DFT-HSE06 gives HgPb2SSe2 [Imm2] an average volume per atom of 26.5 Å³ per atom.
r²SCAN+rVV10 gives GeSb2Te4 [R3m] an average volume per atom of 31.5 Å³ per atom.
rSCAN predicts that ZnNiRuZr [Pmmm] has an average volume per atom of 14.5 Å³ per atom.
DFT-PBEsol predicts that AlAgAu2 [P4/mmm] has an average volume per atom of 16.3 Å³ per atom.
BLYP gives Pt3LaB [Pm-3m] an average volume per atom of 18.4 Å³ per atom.
PET-MAD-S 1.6 (machine-learned potential) gives CuAg2Ca3 [Cmmm] an average volume per atom of 23.9 Å³ per atom.
DFT-HSE06 gives TiLiTe2 [P-3m1] an average volume per atom of 24.2 Å³ per atom.
DFT (LDA) predicts that In2TeS [Pmn2_1] (uniaxial [001] strain of +1%) (remark: doubtful: it relaxed to a cell whose proportions differ from the given one's by over 8%) has an average volume per atom of 26.7 Å³ per atom.
DFT-PBEsol predicts that BaAgZn2Ga [Imm2] (at 2 GPa) has an average volume per atom of 21.1 Å³ per atom.
DFT-r2SCAN gives AlGaSb2 [P3m1] an average volume per atom of 29.2 Å³ per atom.
PBEsol+D3(BJ) predicts that Cu3CsSe2 [P-3m1] has an average volume per atom of 26.3 Å³ per atom.
DFT-PBEsol predicts that B3As2Sb [Imm2] has an average volume per atom of 15.0 Å³ per atom.